Simulation summary

At the PBEsol level, CuIrTa (Imm2) shows a density of states within about 0.2 eV of the Fermi level of 0.511 states/eV per atom, a mean Fermi velocity of 4.845 10⁵ m/s, a shear modulus (Hill average) of 99.32 GPa, a Young's modulus (Hill average) of 264.2 GPa, a Drude plasma energy (mean over directions) of 5.023 eV and a resistivity times mean free path, ρλ (mean over directions) of 10.64 10⁻¹⁶ Ω m².